Task: estimate the r2SCAN+rVV10 result for tetragonal Na7O3(OH) (space group P4/nmm, No. 129).
Answer: density 2.33 g/cm³, energy above competing phases 25 meV/atom and cohesive energy 3.19 eV/atom

Task: estimate the DFT (PBEsol) result for cubic iron titanium silicide Fe2TiSi (space group Fm-3m, No. 225).
Answer: density 7.00 g/cm³ and energy above competing phases -108 meV/atom

Q: What does r2SCAN meta-GGA give for a (11-23)-oriented surface of rhombohedral barium silver silicide Ba4Ag3Si20 (space group R3c, No. 161)?
A: The surface energy is 0.90 J/m².

Q: What does r2SCAN meta-GGA give for cubic Fe-Pt compound Fe7Pt (space group Im-3m, No. 229)?
A: The volume is 12.3 Å³ per atom.